Simulation summary

crystal & case & method & remark & result \\
\hline
H2* → 2 H* on Si-precovered Ir(111) (16.5 Si/nm²) & 1.03 nm² of surface per periodic cell & harmonic transition-state theory on r2SCAN+rVV10//rev-vdW-DF2 & the same calculation in rev-vdW-DF2 missed its lab check on clean surfaces' barriers; the surface itself rearranges; the layer has a lower arrangement that the search missed; the layer is metastable & log10 k_f(200 °C) in s⁻¹ 3.5; log10 k_f(300 °C) in s⁻¹ 4.5; log10 k_f(400 °C) in s⁻¹ 5.3 \\
*BHF2 → *BHF + *F over Mo(321) & - & harmonic transition-state theory on r2SCAN+rVV10//rev-vdW-DF2 & the same calculation in rev-vdW-DF2 missed its lab check on barriers & log10 k_f(200 °C) in s⁻¹ 11.9; log10 k_f(300 °C) in s⁻¹ 12.1; log10 k_f(400 °C) in s⁻¹ 12.2; log10(k_rev/s⁻¹) at 300 °C, per site at unit coverages 1.7; log10 of the reactive sticking coefficient at 300 °C 0.0 \\
conversion of adsorbed NH3 and adsorbed oxygen into adsorbed NH2 and adsorbed OH on Al/Ir-terminated IrAl(110) & - & harmonic transition-state theory on RPBE//rev-vdW-DF2 & the saddle has no imaginary mode on a rigid slab & log10 of the forward rate constant in s⁻¹ at 200 °C, per site at unit coverages 2.9; log10 of the forward rate constant in s⁻¹ at 300 °C, per site at unit coverages 4.5; log10 of the forward rate constant in s⁻¹ at 400 °C, per site at unit coverages 5.6; log10(k_rev/s⁻¹) at 300 °C, per site at unit coverages 7.8 \\
reaction Hf(N(CH3)2)2(NH3)* → Hf(N(CH3)2)2(NH2)* + H* on Hf/N-terminated HfN(100) & - & harmonic transition-state theory on optB88-vdW//rev-vdW-DF2 & the same calculation in rev-vdW-DF2 missed its lab check on barriers; the program warned about an electronic state; the barrier may be too low, as DFT didn't follow the whole path & log10 k_f(200 °C) in s⁻¹ 8.1; log10 k_f(300 °C) in s⁻¹ 8.8; log10 k_f(400 °C) in s⁻¹ 9.2; log10(k_rev/s⁻¹) at 300 °C, per site at unit coverages 0.8 \\
*C2H5 → *CH3CH + *H over Co(0001) & - & harmonic transition-state theory on rev-vdW-DF2 & this method missed its lab check on barriers & log10 k_f(200 °C) in s⁻¹ 9.7; log10 k_f(300 °C) in s⁻¹ 10.4; log10 k_f(400 °C) in s⁻¹ 10.8; log10(k_rev/s⁻¹) at 300 °C, per site at unit coverages 7.7 \\
reaction Al(Me-amd)* → Al* + Me-amd* on Al/Sc-terminated Al3Sc(111) & Me-amd: N,N'-dimethylacetamidinate & harmonic transition-state theory on RPBE//rev-vdW-DF2 & - & log10 k_f(200 °C) in s⁻¹ 4.2; log10 k_f(300 °C) in s⁻¹ 5.6; log10 k_f(400 °C) in s⁻¹ 6.7; log10(k_rev/s⁻¹) at 300 °C, per site at unit coverages 11.1 \\
surface reaction Si(CH3)3(OC(CH3)(CHC(CH3)(O)))(ads) → acac(ads) + Si(CH3)3(ads) on Ru(0001) & acac: acetylacetonate & harmonic transition-state theory on r2SCAN+rVV10//rev-vdW-DF2 & the same calculation in rev-vdW-DF2 missed its lab check on barriers & log10 k_f(200 °C) in s⁻¹ 2.3; log10 k_f(300 °C) in s⁻¹ 3.9; log10 k_f(400 °C) in s⁻¹ 5.1; log10(k_rev/s⁻¹) at 300 °C, per site at unit coverages 2.2; log10 of the reactive sticking coefficient at 300 °C 0.0 \\
CoH(PF3)4* → Co(PF3)4* + H* on Co/Si-terminated CoSi(100) & - & harmonic transition-state theory on r2SCAN+rVV10//rev-vdW-DF2 & the same calculation in rev-vdW-DF2 missed its lab check on barriers; no saddle was found on the path; the slab's lower magnetic state isn't used & log10 k_f(200 °C) in s⁻¹ 9.7; log10 k_f(300 °C) in s⁻¹ 10.4; log10 k_f(400 °C) in s⁻¹ 10.9; log10(k_rev/s⁻¹) at 300 °C, per site at unit coverages 9.3; log10 of the reactive sticking coefficient at 300 °C -0.3 \\
ligand detachment step Al(CH3CH(CH2)CH3)2Cl(ad) → Al(CH3CH(CH2)CH3)Cl(ad) + CH3CH(CH2)CH3(ad) on the Al-terminated gamma-TiAl(110) slab & - & harmonic transition-state theory on optB88-vdW//rev-vdW-DF2 & the same calculation in rev-vdW-DF2 missed its lab check on barriers; no saddle, as the path falls straight to the products & log10 k_f(200 °C) in s⁻¹ 13.0; log10 k_f(300 °C) in s⁻¹ 13.1; log10 k_f(400 °C) in s⁻¹ 13.1; log10(k_rev/s⁻¹) at 300 °C, per site at unit coverages 11.1; log10 of the reactive sticking coefficient at 300 °C 0.0 \\
Co(TMEDA)Cl2* conversion to Co(TMEDA)Cl* by reaction with Al(C2H5)2* (by-product Al(C2H5)2Cl*) on the Al/Co-terminated CoAl(110) slab & tmeda: tetramethylethylenediamine & harmonic transition-state theory on r2SCAN+rVV10//rev-vdW-DF2 & the same calculation in rev-vdW-DF2 missed its lab check on barriers; the energy of spin polarization is rev-vdW-DF2's; may be too high, as its change with spin is borrowed; only an estimate, as no saddle converged; the slab's lower magnetic state isn't used & log10 of the forward rate constant in s⁻¹ at 200 °C, per site at unit coverages 8.9; log10 of the forward rate constant in s⁻¹ at 300 °C, per site at unit coverages 9.4; log10 of the forward rate constant in s⁻¹ at 400 °C, per site at unit coverages 9.8; log10(k_rev/s⁻¹) at 300 °C, per site at unit coverages 3.6 \\
elementary step AlH2Cl* + * → AlHCl* + H* on RuAl(100) with Al termination & - & harmonic transition-state theory on optB88-vdW//rev-vdW-DF2 & the same calculation in rev-vdW-DF2 missed its lab check on barriers & log10 k_f(200 °C) in s⁻¹ 3.8; log10 k_f(300 °C) in s⁻¹ 5.5; log10 k_f(400 °C) in s⁻¹ 6.6; log10(k_rev/s⁻¹) at 300 °C, per site at unit coverages 9.2; log10 of the reactive sticking coefficient at 300 °C 0.0 \\
C2* decomposition to 2 C* over rhodium (211) & - & harmonic transition-state theory on optB88-vdW//rev-vdW-DF2 & the same calculation in rev-vdW-DF2 missed its lab check on barriers & log10 k_f(200 °C) in s⁻¹ -2.2; log10 k_f(300 °C) in s⁻¹ 0.4; log10 k_f(400 °C) in s⁻¹ 2.3; log10(k_rev/s⁻¹) at 300 °C, per site at unit coverages -3.4 \\